Simulation summary

DFT (r2SCAN) gives monoclinic Rh₂NiCu₂Al₅ in No. 8 a mean distance from the Rh site to its first shell of neighbours of 2.625 Å.